Q: What does r2SCAN give for CdTiO3 (Pnma) (-0.8% uniaxial strain along [001]) (remark: doubtful)?
A: The average electron effective mass is 0.89 m_0.